First-principles data

formula, case, method, remark, result
MgZnO2 in space group Pmc2₁ doped to 1.3×10²¹ cm⁻³ with Cl on the O sublattice (3.12% of sites), "ordered alloy, periodic array of neutral dopants, site beside 2 Mg and 2 Zn, at the undoped r2SCAN lattice, site symmetry m, no spin-orbit coupling", LAK on r2SCAN geometries, "not checked against measurements; another form is close in energy, and other methods may prefer it", no. of mobile electrons per dopant atom 1
α-Ga2O3 (R-3c) with a 6.25% Hf fraction on the Ga sublattice (2.6×10²¹ cm⁻³), "periodic charge-neutral doping, pristine r2SCAN lattice constants, SOC not included", HSE06 on r2SCAN geometries, not checked against measurements, no. of mobile electrons per dopant atom 1; calculated band gap Eg of the undoped host 4.616 eV
"orthorhombic MgZnO2 (Pmc2₁) doped with Mo at 3.12% of the Mg sites, i.e. 6.6×10²⁰ Mo per cm³", "ordered alloy, periodic array of neutral dopants, at the undoped r2SCAN lattice, site symmetry 1, no spin-orbit coupling", TASK on r2SCAN geometries, "not checked against measurements; another form is close in energy, and other methods may prefer it; one dopant per cell can't show mixed charge states; dopant states pin the Fermi level, so the carrier count is an estimate", no. of mobile electrons per dopant atom 0.57
cubic BN (F-43m) with Se on 1.56% of the N sites (1.3×10²¹ cm⁻³), "periodic array of neutral dopants, at the undoped r2SCAN lattice, no spin-orbit coupling", TASK on r2SCAN geometries, not checked against measurements, no. of mobile electrons per dopant atom 1
α-Ga2O3 (R-3c) with Cl on 4.17% of the O sites (2.6×10²¹ cm⁻³), "periodic array of neutral dopants, at the undoped r2SCAN lattice, no spin-orbit coupling", r²SCAN, not checked against measurements, no. of mobile electrons per dopant atom 1
BAs (F-43m) with Sn on 6.25% of the B sites (2.3×10²¹ cm⁻³), "periodic array of neutral dopants, at the undoped r2SCAN lattice, no spin-orbit coupling", TASK on r2SCAN geometries, not checked against measurements, no. of mobile electrons per dopant atom 1
F-43m AlAs containing 3.4×10²⁰ cm⁻³ of S_As defects (1.56% of As sites), "periodic charge-neutral doping, pristine r2SCAN lattice constants, SOC not included", HSE06 on r2SCAN geometries, not checked against measurements, no. of mobile electrons per dopant atom 1; calculated band gap Eg of the undoped host 2.086 eV
F-43m CdTe containing 9.0×10²⁰ cm⁻³ of Al_Cd defects (6.25% of Cd sites), "periodically arranged neutral impurities, cell dimensions from r2SCAN+rVV10 for the undoped crystal, no spin-orbit interaction", HSE06 on r2SCAN geometries, not checked against measurements, no. of mobile electrons per dopant atom 1; calculated band gap Eg of the undoped host 1.541 eV
InAlP2 (P-4m2) with Si on 6.25% of the In sites (6.8×10²⁰ cm⁻³), "ordered alloy, periodic array of neutral dopants, at the undoped r2SCAN lattice, no spin-orbit coupling", r²SCAN, not checked against measurements, no. of mobile electrons per dopant atom 1
rutile GeO2 (P42/mnm) doped with Cl on 2.08% of the O sites (1.5×10²¹ cm⁻³), "periodic charge-neutral doping, pristine r2SCAN lattice constants, SOC not included", TASK on r2SCAN geometries, not checked against measurements, no. of mobile electrons per dopant atom 1
2H-MoS2 (P63/mmc) with Re on 3.12% of the Mo sites (5.8×10²⁰ cm⁻³), "bulk layered crystal, periodic array of neutral dopants, at the undoped r2SCAN+rVV10 lattice, no spin-orbit coupling", TASK on r2SCAN+rVV10 geometries, not checked against measurements, no. of mobile electrons per dopant atom 1
F-43m ZnSe containing 6.9×10²⁰ cm⁻³ of Al_Zn defects (3.12% of Zn sites), "periodic charge-neutral doping, pristine r2SCAN lattice constants, SOC not included", HSE06 on r2SCAN geometries, not checked against measurements, no. of mobile electrons per dopant atom 1; calculated band gap Eg of the undoped host 2.381 eV
Sb_Ti-doped cubic SrTiO3 (Pm-3m) at 6.25% Ti-site occupancy (1.0×10^21 cm^-3), "periodic charge-neutral doping, pristine r2SCAN lattice constants, SOC not included", LAK on r2SCAN geometries, not checked against measurements; forms that distort the whole host were lower, no. of mobile electrons per dopant atom 1
cubic ZnS (F-43m) containing 8.0×10²⁰ cm⁻³ substitutional I on S sites (3.12% site fraction), "periodic charge-neutral doping, pristine r2SCAN lattice constants, SOC not included", LAK on r2SCAN geometries, not checked against measurements, no. of mobile electrons per dopant atom 1
F-43m BP containing 6.7×10²⁰ cm⁻³ of Te_P defects (1.56% of P sites), "periodic charge-neutral doping, pristine r2SCAN lattice constants, SOC not included", r²SCAN, not checked against measurements, no. of mobile electrons per dopant atom 1
Zn2SnO4 (P4122) with In on 12.5% of the Zn sites (3.1×10²¹ cm⁻³), "periodic array of neutral dopants, site beside 4 O, at the undoped r2SCAN lattice, site symmetry 2, no spin-orbit coupling", r²SCAN, "not checked against measurements; another form is close in energy, and other methods may prefer it", no. of mobile electrons per dopant atom 1
"wurtzite CdSe, space group P6₃mc (No. 186), doped with Cl at 1.39% of the Se sites (2.4×10^20 cm^-3)", "periodically arranged neutral impurities, cell dimensions from r2SCAN+rVV10 for the undoped crystal, no spin-orbit interaction", TASK on r2SCAN geometries, not checked against measurements, no. of mobile electrons per dopant atom 1
"In2O3 (cubic, Ia-3) with a substitutional Pb content of 4.8×10²⁰/cm³ (1.56% of In lattice sites)", "r2SCAN cell dimensions of the dopant-free crystal, periodic neutral dopants on 6-coordinate sites with O ligands, local point group 2, spin-orbit effects excluded", r²SCAN, "not checked against measurements; another form is close in energy, and other methods may prefer it; one dopant per cell can't show mixed charge states", no. of mobile electrons per dopant atom 1
In2O3 (Ia-3) with Ta on 1.56% of the In sites (4.8×10²⁰ cm⁻³), "periodic array of neutral dopants, site beside 6 O, at the undoped r2SCAN lattice, site symmetry 2, no spin-orbit coupling", r²SCAN, "not checked against measurements; another form is close in energy, and other methods may prefer it", no. of mobile electrons per dopant atom 2
AlAs (space group F-43m) doped with Se to 1.4×10²¹ cm⁻³ (6.25% substitution of As), "periodic charge-neutral doping, pristine r2SCAN lattice constants, SOC not included", HSE06 on r2SCAN geometries, not checked against measurements, no. of mobile electrons per dopant atom 1; calculated band gap Eg of the undoped host 2.085 eV
"heavily hafnium-doped GaN (P63mc, 6.25% of the gallium replaced, 2.7×10²¹ dopant atoms/cm³)", "periodic charge-neutral doping, pristine r2SCAN lattice constants, SOC not included", TASK on r2SCAN geometries, not checked against measurements, no. of mobile electrons per dopant atom 1
Zn2SnO4 (P4122) with 6.25% of the Zn sites occupied by Ga (1.5×10²¹ cm⁻³), "r2SCAN cell dimensions of the dopant-free crystal, periodic neutral dopants on 6-coordinate sites with O ligands, local point group 2, spin-orbit effects excluded", r²SCAN, "not checked against measurements; another form is close in energy, and other methods may prefer it", no. of mobile electrons per dopant atom 1
cubic SrTiO3 (Pm-3m) containing 6.2×10²⁰ cm⁻³ substitutional Ta on Ti sites (3.7% site fraction), "periodic charge-neutral doping, pristine r2SCAN lattice constants, SOC not included", r²SCAN, not checked against measurements; forms that distort the whole host were lower, no. of mobile electrons per dopant atom 1
InGaZnO4 (R3m) with Zr on 4% of the Zn sites (4.9×10²⁰ cm⁻³), "crystal with Ga and Zn in separate layers, periodic array of neutral dopants, at the undoped r2SCAN lattice, no spin-orbit coupling", LAK on r2SCAN geometries, not checked against measurements, no. of mobile electrons per dopant atom 2